| compound | symmetry | system | method | result |
|---|---|---|---|---|
| cubic CsAu | Pm-3m | +1.6% (110) biaxial strain | AM05 | strain energy 1.770 meV per atom; average in-plane normal stress (+ tensile, − compressive) 0.473 GPa |
| 3C-SiC | F-43m | +2% strain along [001], no Poisson relaxation | PET-OMAD-S (machine-learned potential) | strain energy 4.763 meV per atom; σ_uniaxial (tensile > 0) 7.337 GPa |
| rock-salt SrSe | - | -1.5% (001) biaxial strain | PET-OMat-S (machine-learned potential) | strain energy 4.562 meV per atom; average in-plane normal stress (+ tensile, − compressive) -1.639 GPa |
| tetragonal NiSi3P4 | I-42m | -1% (001) biaxial strain | PET-MAD-S 1.6+D3(BJ) (machine-learned potential) | strain energy 1.457 meV per atom; average in-plane normal stress (+ tensile, − compressive) -1.400 GPa |
| rock-salt PbSe | Fm-3m | -1% (111) biaxial strain | DFT (PBEsol) | strain energy 1.279 meV per atom; average in-plane normal stress (+ tensile, − compressive) -0.658 GPa |
| zinc-blende GaSb | F-43m | -2.4% (001) biaxial strain | PET-MAD-S 1.6 (machine-learned potential) | strain energy 8.135 meV per atom; average in-plane normal stress (+ tensile, − compressive) -1.972 GPa |
| zinc-blende CdTe | F-43m | +1.6% uniaxial strain along [110] | MACE-MPA-0 (machine-learned potential) | strain energy 0.945 meV per atom; σ_uniaxial (tensile > 0) 0.512 GPa |
| antifluorite Na2Se | - | +2% (001) biaxial strain | SevenNet-0 (machine-learned potential) | strain energy 3.035 meV per atom; average in-plane normal stress (+ tensile, − compressive) 0.881 GPa |
| tetragonal ScAl2N3 | I-4m2 | -0.5% [110] uniaxial strain | SevenNet-0 (machine-learned potential) | strain energy 0.107 meV per atom; σ_uniaxial (tensile > 0) -0.567 GPa |
| CaF2-type CoSi2 | - | +0.75% [001] uniaxial strain | PET-MAD-S 1.6 (machine-learned potential) | strain energy 0.146 meV per atom; σ_uniaxial (tensile > 0) 0.632 GPa |
| rock-salt NaCl | - | -0.8% [110] uniaxial strain | PBE+D3(BJ) | strain energy 0.165 meV per atom; σ_uniaxial (tensile > 0) -0.300 GPa |
| rhombohedral BaTiO3 | - | +3% [0001] uniaxial strain | DFT (PBE) | strain energy 6.701 meV per atom; σ_uniaxial (tensile > 0) 5.085 GPa |
| A-type La2O3 | - | -1.2% (0001) biaxial strain | DFT (PBEsol) | strain energy 3.632 meV per atom; average in-plane normal stress (+ tensile, − compressive) -2.972 GPa |
| tetragonal ordered Sc0.5In0.5N | P4/mmm | +5.4% shear, axes [001] and [110] | PET-OMAD-S (machine-learned potential) | strain energy 13.22 meV per atom; τ 6.603 GPa |
| zinc-blende ZnSe | F-43m | +1% (111) biaxial strain | DFT (PBE) | strain energy 1.675 meV per atom; average in-plane normal stress (+ tensile, − compressive) 1.147 GPa |
| trigonal TiSiC2 | P3m1 | +2% [0001] uniaxial strain | DFT (PBEsol) | strain energy 1.734 meV per atom; σ_uniaxial (tensile > 0) 2.580 GPa |
| fcc Pt | - | +4.5% strain along [110], no Poisson relaxation | GFN1-xTB (tight binding) | strain energy 17.01 meV per atom; σ_uniaxial (tensile > 0) 6.439 GPa |
| cubic BaF2 | Fm-3m | +3% [110] uniaxial strain | PET-OMAD-S (machine-learned potential) | strain energy 3.160 meV per atom; σ_uniaxial (tensile > 0) 1.723 GPa |
| tetragonal Ga3NP2 | I-4m2 | +0.75% (001) biaxial strain | PET-OMat-S (machine-learned potential) | strain energy 1.003 meV per atom; average in-plane normal stress (+ tensile, − compressive) 1.212 GPa |
| dolomite CaMgC2O6 | - | -2% (0001) biaxial strain | DFT (PBEsol) | strain energy 6.007 meV per atom; average in-plane normal stress (+ tensile, − compressive) -4.315 GPa |
| zinc-blende GaP | F-43m | -1.5% biaxial strain in the (001) plane | PET-OMAD-S (machine-learned potential) | strain energy 3.612 meV per atom; average in-plane normal stress (+ tensile, − compressive) -1.923 GPa |
| hexagonal ZnS | - | +3% (0001) biaxial strain | DFT-LDA | strain energy 16.37 meV per atom; average in-plane normal stress (+ tensile, − compressive) 4.676 GPa |
| wurtzite AlN | P63mc | +0.5% biaxial strain in the (10-10) plane | MEAM (force field) | strain energy 0.491 meV per atom; average in-plane normal stress (+ tensile, − compressive) 1.506 GPa |
| cubic W | Im-3m | -3% (001) biaxial strain | PET-OMAD-S (machine-learned potential) | strain energy 41.46 meV per atom; average in-plane normal stress (+ tensile, − compressive) -14.85 GPa |